Computed values

Q: What does vdW-DF-C09 give for IrPt4Ni3Si4 (space group Pm) (remark: doubtful: it includes the strain energy of another functional's geometry)?
A: The energy of formation is -0.6 eV per atom.

Q: What does HSE give for UPtIn (space group P-62m) ((10-10)-plane biaxial strain: +4.5%)?
A: The density of states within about 0.2 eV of the Fermi level is 0.431 states/eV per atom, the spin polarisation near the Fermi level is -1.35 % and the largest spin moment on one atom is 2.205 μB.

Task: estimate the HSE result for TiSn3S6Se2 (space group C2) (at 1 GPa).
Answer: computed band gap 0.9 eV

Q: What does MACE-MPA-0 (machine-learned potential) give for BaCaTaNbO6 (space group F-43m)?
A: The volume is 14 Å³ per atom.

Q: What does SevenNet-0 (machine-learned potential) give for LiCa2RuO6 (space group I4/m)?
A: The energy of formation is -1.9 eV per atom.

Task: estimate the LDA result for CaIrSn2 (space group Cmcm) (shear strain of +3% between the [010] and [001] directions).
Answer: computed band gap 0.0 eV

Q: What does M06-HF give for InGa2Al2P5 (space group C222)?
A: The computed band gap is 5.9 eV.

Task: estimate the r²SCAN result for SmMn2Sn2 (space group I4/mmm) (remark: not the ground state).
Answer: net moment 2.8 μB per atom

Task: estimate the r²SCAN result for LaAlF6 (space group Fm-3m) (ε_[110] = +2%, uniaxial).
Answer: volume 18 Å³ per atom

Q: What does r²SCAN give for Cr2Br7Cl (space group Cm) (cell parameters taken from Mo2Br7Cl)?
A: The largest spin moment on one atom is 2.809 μB.

Q: What does DD-r²SCANH give for C4H3BrN2 (space group P21/c) (at 1 GPa)?
A: The computed smallest direct gap is 5.829 eV.

Q: What does LAK give for Y6In2O (space group Fm-3m)?
A: The volume is 26 Å³ per atom.

Task: estimate the EAM (force field) result for Ti2Ta5 (space group R-3m).
Answer: lowest optical phonon at the zone centre (negative if imaginary) 85.42 cm⁻¹

Task: estimate the r²SCAN result for Ag2InGaO4 (space group P-31m).
Answer: median energy of the optical transitions 5.549 eV and energy relative to the P-3m1 order -29.16 meV/atom

Q: What does Stillinger-Weber (force field) give for Zn6S3Se2Te (space group R3m) (remark: without LO-TO splitting)?
A: The top optical phonon is 448 cm⁻¹.

Task: estimate the BEEF-vdW result for MnP-type PdGe (space group Pnma) (-3.6% biaxial strain in the (001) plane, other dimensions held).
Answer: computed band gap 0.0 eV

Q: What does GGA-PBEsol give for In2NSb (space group R3m) (shear strain of +1.5% between the [0001] and [11-20] directions)?
A: The density of states within about 0.2 eV of the Fermi level is 0.380 states/eV per atom, the mean Fermi velocity is 4.985 10⁵ m/s, the energy relative to the unstrained cell is 0.122 meV/atom and the shear stress is 0.113 GPa.

Task: estimate the GGA-PBEsol result for Ge3Sn4C3 (space group R3m) (at 10 GPa).
Answer: computed band gap 0.0 eV

Task: estimate the r²SCAN+rVV10 result for wurtzite BeO (space group P63mc) (-1.2% uniaxial strain along [1-100]).
Answer: hole mass (harmonic mean over directions) 1.179 m_e, energy relative to the unstrained cell 1.410 meV/atom and uniaxial stress, positive in tension -5.047 GPa

Q: What does HISS give for Ba3Al2Ge2 (space group Immm) (remark: without LO-TO splitting)?
A: The top optical phonon is 380 cm⁻¹.

Task: estimate the LDA result for Ti5Cr (space group Cmmm).
Answer: density of states within about 0.2 eV of the Fermi level 1.328 states/eV per atom

Q: What does GGA-PBEsol give for CdZn7Te8 (space group R3m)?
A: The mean electron mass is 0.08 electron masses.

Task: estimate the HSE06+D3(BJ) result for WSCl4 (space group P-1).
Answer: computed smallest direct gap 2.778 eV and median energy of the optical transitions 6.290 eV

Q: What does r²SCAN give for NpRh2Ge2 (space group I4/mmm) (+4.5% axial strain along [001] at fixed cross-section)?
A: The density of states within about 0.2 eV of the Fermi level is 0.444 states/eV per atom, the spin polarisation near the Fermi level is 9.25 %, the largest spin moment on one atom is 4.014 μB, the energy relative to the unstrained cell is 18.06 meV/atom and the uniaxial stress, positive in tension is 6.740 GPa.